Computed values

We ran PBEsol on Lu<sub>2</sub>Ni<sub>12</sub>P<sub>7</sub> (lutetium nickel phosphide) (space group P-6) (r2SCAN structure) and found that its product ρλ of resistivity and mean free path (constant mean free path, along a) is 61.7 ×10⁻¹⁶ Ω m², its product ρλ of resistivity and mean free path (constant mean free path, along c) is 13.9 ×10⁻¹⁶ Ω m² and its product ρλ of resistivity and mean free path (constant mean free path, from the conductivity's mean over directions) is 28.8 ×10⁻¹⁶ Ω m².